BaLiMnO3 [Cmcm], at T = 300 K by r2SCAN+U → cubic-to-harmonic force ratio in percent at classical thermal displacements 18, 4ph percentage of the scattering rate of heat-carrying modes 14, 100 × κ_C/(κ_P + κ_C) 14
cubic CTi2, at T = 300 K by r2SCAN → cubic-to-harmonic force ratio in percent at classical thermal displacements 12, 4ph percentage of the scattering rate of heat-carrying modes 2, 100 × κ_C/(κ_P + κ_C) 2
TbAl3(BO3)4 [R32], at 300 K by r2SCAN → cubic-to-harmonic force ratio in percent at classical thermal displacements 12, 4ph percentage of the scattering rate of heat-carrying modes 8, 100 × κ_C/(κ_P + κ_C) 6
BiCrO6Ti [P4_2nm], at T = 600 K by r2SCAN+U → cubic-to-harmonic force ratio in percent at classical thermal displacements 20, 4ph percentage of the scattering rate of heat-carrying modes 8, 100 × κ_C/(κ_P + κ_C) 15
Ca2FeN2 [C2/m], at T = 300 K by r2SCAN → cubic-to-harmonic force ratio in percent at classical thermal displacements 18, 4ph percentage of the scattering rate of heat-carrying modes 5, 100 × κ_C/(κ_P + κ_C) 3
Ba2O8Si3 [P2_1], at T = 600 K by r2SCAN → cubic-to-harmonic force ratio in percent at classical thermal displacements 20, 4ph percentage of the scattering rate of heat-carrying modes 23, 100 × κ_C/(κ_P + κ_C) 53
K3Cu3As2 [R-3m], at 300 K by r2SCAN → cubic-to-harmonic force ratio in percent at classical thermal displacements 26, 4ph percentage of the scattering rate of heat-carrying modes 30, 100 × κ_C/(κ_P + κ_C) 23
K2NiF4 [I4/mmm], at 300 K by r2SCAN+U → cubic-to-harmonic force ratio in percent at classical thermal displacements 25, 4ph percentage of the scattering rate of heat-carrying modes 17, 100 × κ_C/(κ_P + κ_C) 10
B-Nb2O5, at T = 600 K by r2SCAN → cubic-to-harmonic force ratio in percent at classical thermal displacements 20, 4ph percentage of the scattering rate of heat-carrying modes 10, 100 × κ_C/(κ_P + κ_C) 22
OZr3 [R32], at T = 600 K by r2SCAN → cubic-to-harmonic force ratio in percent at classical thermal displacements 20, 4ph percentage of the scattering rate of heat-carrying modes 6, 100 × κ_C/(κ_P + κ_C) 5
Se3SnSr [Pnma], at T = 600 K by r2SCAN+rVV10 → cubic-to-harmonic force ratio in percent at classical thermal displacements 28, 4ph percentage of the scattering rate of heat-carrying modes 12, 100 × κ_C/(κ_P + κ_C) 27
cubic InN, at T = 300 K by r2SCAN → cubic-to-harmonic force ratio in percent at classical thermal displacements 17, 4ph percentage of the scattering rate of heat-carrying modes 9, 100 × κ_C/(κ_P + κ_C) 1
AgCr4CuSe8 [F-43m], at T = 600 K by r2SCAN → cubic-to-harmonic force ratio in percent at classical thermal displacements 28, 4ph percentage of the scattering rate of heat-carrying modes 14, 100 × κ_C/(κ_P + κ_C) 8
Ca2NiO6W [P2_1/c], at T = 600 K by r2SCAN+U → cubic-to-harmonic force ratio in percent at classical thermal displacements 22, 4ph percentage of the scattering rate of heat-carrying modes 12, 100 × κ_C/(κ_P + κ_C) 25
O6RhSc3 [R-3], at T = 600 K by r2SCAN → cubic-to-harmonic force ratio in percent at classical thermal displacements 21, 4ph percentage of the scattering rate of heat-carrying modes 5, 100 × κ_C/(κ_P + κ_C) 12
CsS4SiSm [P2_12_12_1], at T = 600 K by r2SCAN+rVV10 → cubic-to-harmonic force ratio in percent at classical thermal displacements 25, 4ph percentage of the scattering rate of heat-carrying modes 17, 100 × κ_C/(κ_P + κ_C) 25